r²SCAN on HSE06 geometries predicts that the Mn_{Ga} defect in GaAs (charge 0, spin 2, about C3v symmetry, nucleus: As with 4 Ga at 2.44 to 2.45 Å, 6.21 Å from the atom with the most spin, mean of 6 alike) has an arsenic-75 quadrupolar coupling constant CQ of -5.85 MHz and an atomic spin population (Voronoi partitioning) of 0.004 electrons.